PET-MAD scaled to r2SCAN, in a cluster expansion on structures that the potential relaxed and DFT didn't run on Ti3Nb2C3N2 in R-3m, pair: C N (remark: for two elements that lie mostly apart) finished: order–disorder transition temperature from an MLIP-based cluster expansion scaled to DFT = 1260 K